Simulation summary

* monoclinic C4H8N2O4 (#12), +1.2% shear strain between [100] and [010]: LDA (remark: doubtful) me* 1.79 m_e
* rhombohedral MgMnSn2O6 (#146): HSE06 me* 0.29 m_e